First-principles data

PBEsol gives a neutral Y-site vacancy (site 1 of 2) in monoclinic Y$_2$TaNbO$_8$ [P2, #3] (24-atom cell) a net spin magnetisation per cell of 3 μ_B and a maximum spin magnetic moment on a single atom of 0.466 μ_B. rev-vdW-DF2 gives neutral H at an interstitial site (H_i) in NiPO3 [C2/m] (supercell of 30 atoms) (remark: not the ground state) a net spin magnetisation per cell of 11 μ_B and a maximum spin magnetic moment on a single atom of 1.511 μ_B. PBEsol gives a Te atom occupying a Br lattice site in tetragonal LiBr [I4/mmm, #139] (under +2% of biaxial strain in the (001) plane, 1 in 16) a net spin magnetisation per cell of 1 μ_B and a maximum spin magnetic moment on a single atom of 0.374 μ_B. HSE06 gives a Ti atom occupying an In lattice site in trigonal InGaSb$_2$ [P3m1, #156] (1 in 9) a net spin magnetisation per cell of 1 μ_B and a maximum spin magnetic moment on a single atom of 0.083 μ_B.